Calculated properties

a-InGaZnO4 obtained at a quenching rate of 270 K ps⁻¹, In atom (bonded to 5 O; 2.71 Å from the defect) at interstitial H (charge -1; as a hydroxyl; nearest metals Ga at 2.5 Å, In at 2.7 Å, Zn at 3.0 Å, In at 3.4 Å and In at 3.5 Å) | LAK on r2SCAN geometries (remark: such values missed their lab check, which had only other elements; a learned potential made the glass; it may ionize in a larger cell; metals trap two of the electrons, and in HSE06 such forms are almost never as stable as charge +1) | nuclear quadrupole interaction constant C_Q(¹¹⁵In) -214 MHz